clean (100)-oriented TiN surface, Mo(CO)6 adsorbed on a full inhibitor layer of 3-hexyne (bound by hexyne → C6H9* + ½ H2; 2.8 per nm²), less one molecule per cell,, 1.78 nm² supercell, gas pressure 10 Pa by transition-state theory on rev-vdW-DF2//r2SCAN+rVV10 (remark: not checked against measurements; with estimated vibrations) -> log10 of the equilibrium fractional coverage of the molecular (non-dissociated) precursor state at 250 °C, ignoring its reactions -10.3
clean ruthenium (0001) surface, reaction C6H17N2Si* → CH2* + C5H15N2Si* at a full inhibitor layer of bis(dimethylamino)dimethylsilane (bound by SiMe2(NMe2)2 → SiC6H17N2* + ½ H2; 1.9 per nm²), 1.57 nm² supercell by optB88-vdW//r2SCAN+rVV10 (remark: r2SCAN+rVV10 missed its lab check on layers' densities and losses) -> activation energy barrier 0.38 eV
amorphous HfO2 with 6.7 OH per 100 Å² of surface, reaction O-H* + SiH3Cl → O-SiH3* + HCl, 1.19 nm² supercell by ωB97M-V//r2SCAN+rVV10 (remark: r2SCAN+rVV10 missed its lab check on barriers; a lower path may exist; one patch of a glass that a learned potential made; other bonds change too) -> surface reaction barrier starting from the adsorbed state 0.91 eV, ETS relative to the separated reactants 0.29 eV
amorphous SiO2 with 4.1 OH per 100 Å² of surface, reaction C2F3O2* + H2 → CF3COOH + H* at a full inhibitor layer of CF3COOH (bound by CF3COOH + OH* → C2O2F3* + H2O; 3.4 per nm²), 1.45 nm² supercell, gas pressure 10 Pa by transition-state theory on optB88-vdW//r2SCAN+rVV10 (remark: r2SCAN+rVV10 missed its lab check on layers' densities and losses; one patch of a glass that a learned potential made; the slab has a lower form) -> Arrhenius Ea of the reaction from the adsorbed state at 250 °C 1.97 eV, log10[k(250 °C)/s⁻¹] for the adsorbed precursor state reacting -9.4, log10 of the rate constant of the reverse reaction in s⁻¹ at 250 °C 0.9, Arrhenius activation energy for desorption of the gaseous product at 250 °C 0.42 eV, log10 of the first-order rate constant for desorption of the gaseous product in s⁻¹ at 250 °C 13.0, base-10 logarithm of the reactive sticking coefficient, 250 °C -21.3
clean tungsten (110) surface, H2O adsorbed on a full inhibitor layer of octylphosphonic acid (bound by OctPO3H2 → PC8H18O3* + ½ H2; 5.4 per nm²), 1.48 nm² supercell, gas pressure 10 Pa by transition-state theory on rev-vdW-DF2//r2SCAN+rVV10 (remark: r2SCAN+rVV10 missed its lab check on layers' densities and losses) -> log10 of the equilibrium fractional coverage of the molecular (non-dissociated) precursor state at 250 °C, ignoring its reactions -9.4
β-Si3N4(0001) terminated with 6.0 Cl/nm² and 6.0 NH/nm², (cyclopentadienyl)tris(dimethylamido)hafnium adsorbed, 1.50 nm² supercell by transition-state theory on optB88-vdW//r2SCAN+rVV10 (remark: not checked against measurements) -> log10 of the first-order rate constant for molecular desorption in s⁻¹ at 150 °C 10.6, log10 of the first-order rate constant for molecular desorption in s⁻¹ at 250 °C 12.2
bare Cu(111), hydridodimethylaluminium adsorbed on a full inhibitor layer of butanethiol (bound by BuSH → C4H9S* + ½ H2; 6.1 per nm²), 1.48 nm² cell by rev-vdW-DF2//r2SCAN+rVV10 (remark: not checked against measurements) -> energy change on adsorption of the intact molecule (negative if bound) -0.30 eV